Simulation summary

When the aqueous conversion of [Fe(C2H4NO2)2(H2O)2] (octahedral, quintet, ligand bound by 2 amine N and 2 carboxyl O) to [Fe(C2H4NO2)2(H2O)3] (octahedral, quintet, ligand bound by 2 amine N and 1 carboxyl O) (balanced by liquid water; ligand, in any protonation state: glycinate) is calculated with r2SCAN-D4/SMD//B3LYP-D4 with no outer waters (remark: not checked against measurements), the Gibbs energy change under standard-state conditions at 25 °C is 25.0 kJ mol⁻¹. When SiH2I2* → SiH2I* + I* on Br-precovered, Si-terminated NbSi2(10-12) (6.5 Br/nm²) (surface cell area 1.53 nm²) is calculated with r2SCAN+rVV10//rev-vdW-DF2 (remark: not checked against measurements; the surface itself rearranges; the layer rearranges into a higher form than its reference, and a lower one may exist), the surface reaction energy ΔE, each adsorbate in its own cell is 0.51 eV. We ran DFT (r2SCAN) on Ag on the Al site (Ag_Al) in Ta2AlC (P63/mmc, #194) and found that its local magnetic moment on Ag is 0 μB, its relaxation volume is 3.5 Å^3, its minimum Ag-Ta distance is 2.88 Å and its minimum Ag-Al distance is 3.01 Å. We ran HSE06-D3(BJ)//r2SCAN+rVV10 on the reaction O-H* + AlMeCl2 → O-AlCl2* + CH4 (first ligand exchange) on hydroxylated m-HfO2(-111) with 2.3 terminal and 2.3 bridging OH per nm² (1.31 nm² supercell) (remark: not checked against measurements) and found that its ΔE_ads of the pre-reaction complex (negative when bound) is -3.23 eV, its net energy change from isolated reactants to isolated products is -3.71 eV, its reaction energy at the best site found, after byproduct desorption and relative to the separated reactants is -3.80 eV, its reaction energy ΔEr before product desorption, referenced to the separated reactants is -3.84 eV and its desorption energy of the gaseous byproduct is 0.13 eV.